Computed values

InGaZnO4 (No. 10), Al-on-Ga substitution next to a vacancy on the O sublattice, Ga and Zn ordered in rows, charge +2, C1 symmetry, local vibrational mode: the 3rd highest of 4, mostly of atoms other than the defect's Al / PBEsol at r2SCAN's lattice (remark: its lab check passed, but had no case like this; the structure may be metastable in r2SCAN; may lie within the host's longitudinal optical band) / harmonic vibrational wavenumber 710 cm-1